Computed values

ordered PbS0.6Se0.4 (R-3m, no. 166), [0001] axis strained uniaxially by -1.5% | DFT (r2SCAN) | lowest optical phonon frequency at Γ (imaginary shown as negative) 21.84 cm^-1
AgAlSnS4 (I-4, no. 82) | DFT (r2SCAN) | lowest optical phonon frequency at Γ (imaginary shown as negative) 57.57 cm^-1 | mean electronic dielectric constant ε∞ 5.627 | directionally averaged long-wavelength refractive index 2.372 | optical anisotropy Δn (ne − no) -0.039
Nb2GeSn (R-3m), on the lattice of Pb2GeSn | PET-OMat-S (machine-learned potential) | lowest optical phonon frequency at Γ (imaginary shown as negative) -42.43 cm^-1
NaZnSO4F (C2/c, no. 15) | hybrid DFT (HSE06) | lowest optical phonon frequency at Γ (imaginary shown as negative) 14.52 cm^-1
InCl (Cmcm), +0.75% biaxial strain in the (001) plane | DFT (PBEsol) | lowest optical phonon frequency at Γ (imaginary shown as negative) 24.37 cm^-1
TiMoSi2C4 (P3m1, no. 156), 4 GPa | DFT (r2SCAN) | lowest optical phonon frequency at Γ (imaginary shown as negative) 105.6 cm^-1
BaCa2Br6 (P-31m) | hybrid DFT (HSE06) | lowest optical phonon frequency at Γ (imaginary shown as negative) 28.03 cm^-1
Cd5SnS5Te (P3m1, no. 156) | DFT (PBEsol) | lowest optical phonon frequency at Γ (imaginary shown as negative) 16.75 cm^-1
CuCo3Pt2 (P2/m, no. 10) | PET-OMat-S (machine-learned potential) | lowest optical phonon frequency at Γ (imaginary shown as negative) 68.34 cm^-1
AlSnTe3 (P-31m, no. 162), +1% isotropic strain within the (0001) plane | DFT-LDA | lowest optical phonon frequency at Γ (imaginary shown as negative) 31.06 cm^-1
ordered Sn0.0625Ge0.75Si0.1875 (P3m1, no. 156) | GFN1-xTB (tight binding) | lowest optical phonon frequency at Γ (imaginary shown as negative) 24.33 cm^-1
CsRbIn2Cl6 (Cm, no. 8) | DFT (r2SCAN) | lowest optical phonon frequency at Γ (imaginary shown as negative) 36.10 cm^-1 | mean electronic dielectric constant ε∞ 2.601 | directionally averaged long-wavelength refractive index 1.613
MgHgZn2S4 (R3m, no. 160) | PET-OMat-S (machine-learned potential) | lowest optical phonon frequency at Γ (imaginary shown as negative) 32.49 cm^-1 | κl,avg (300 K) 2.988 W m⁻¹ K⁻¹ | lattice contribution to the thermal conductivity normal to the c axis at 300 K 3.995 W m⁻¹ K⁻¹ | c-axis component of the lattice thermal conductivity tensor at 300 K 0.972 W m⁻¹ K⁻¹ | direction-averaged lattice contribution to the thermal conductivity at 300 K with every element isotopically pure 3.074 W m⁻¹ K⁻¹
In4GaAs2Bi3 (R3m, no. 160) | DFT (PBEsol) | lowest optical phonon frequency at Γ (imaginary shown as negative) 18.69 cm^-1
Sc2AuIn (P4/mmm, no. 123), 2 GPa | PET-OMat-S (machine-learned potential) | lowest optical phonon frequency at Γ (imaginary shown as negative) 71.01 cm^-1
Ca2AsCl (P4/mmm, no. 123) | DFT (PBEsol) | lowest optical phonon frequency at Γ (imaginary shown as negative) 83.77 cm^-1
LiFeF6 (P312, no. 149), lattice parameters set to LiRuF6 values | PBEsol+U | lowest optical phonon frequency at Γ (imaginary shown as negative) 81.98 cm^-1
wurtzite ZnO (P63mc), -0.5% uniaxial strain along [1-100] | optB88-vdW | lowest optical phonon frequency at Γ (imaginary shown as negative) 90.76 cm^-1
CuHg2InSe4 (I-4, no. 82) | vdW-DF-C09 | lowest optical phonon frequency at Γ (imaginary shown as negative) 14.31 cm^-1
Cs2ZnF4 (I4/mmm, no. 139) | PET-MAD-S 1.6 (machine-learned potential) | lowest optical phonon frequency at Γ (imaginary shown as negative) 63.50 cm^-1
CsCuSe (Cmcm), +1.2% uniaxial strain along [100] | optPBE-vdW | lowest optical phonon frequency at Γ (imaginary shown as negative) 21.25 cm^-1
SrSnO3 (R-3c, no. 167) | DFT (PBEsol) | lowest optical phonon frequency at Γ (imaginary shown as negative) -32.61 cm^-1
In3Al3P5Sb (P3m1, no. 156) | PET-MAD-S 1.6 (machine-learned potential) | lowest optical phonon frequency at Γ (imaginary shown as negative) 31.27 cm^-1
BaSrZn3O5 (Amm2, no. 38) | DFT (r2SCAN) | lowest optical phonon frequency at Γ (imaginary shown as negative) -171.2 cm^-1
L12 Pt3In (Pm-3m, no. 221) | PET-OMAD-S (machine-learned potential) | lowest optical phonon frequency at Γ (imaginary shown as negative) 107.7 cm^-1
TiRh2Al3 (P4/mmm), +1.5% biaxial strain in the (001) plane, other dimensions held | DFT (PBEsol) | lowest optical phonon frequency at Γ (imaginary shown as negative) 110.1 cm^-1
Heusler TiPd2Sn (Fm-3m) | DFT-LDA | lowest optical phonon frequency at Γ (imaginary shown as negative) 88.70 cm^-1
MgNiTh2N4 (Pmm2, no. 25), sheared by +4.5% between the [001] and [100] axes | PET-MAD-S 1.6 (machine-learned potential) | lowest optical phonon frequency at Γ (imaginary shown as negative) 72.76 cm^-1
KLuRuH6 (F-43m, no. 216) | DFT (r2SCAN) | lowest optical phonon frequency at Γ (imaginary shown as negative) 82.89 cm^-1 | mean electronic dielectric constant ε∞ 4.849 | directionally averaged long-wavelength refractive index 2.202 | optical anisotropy Δn (ne − no) 0.000
Cs2AgAlCl6 (Fm-3m, no. 225) | r2SCAN+D3(BJ) | lowest optical phonon frequency at Γ (imaginary shown as negative) 58.75 cm^-1 | mean electronic dielectric constant ε∞ 3.187 | directionally averaged long-wavelength refractive index 1.785 | optical anisotropy Δn (ne − no) 0.000
ZrSn2Se4Te2 (P3m1), -0.75% biaxial strain in the (0001) plane | r2SCAN+D3(BJ) | lowest optical phonon frequency at Γ (imaginary shown as negative) 16.29 cm^-1
LaTi2SnC (P4/mmm, no. 123) | DFT (r2SCAN) | lowest optical phonon frequency at Γ (imaginary shown as negative) -76.82 cm^-1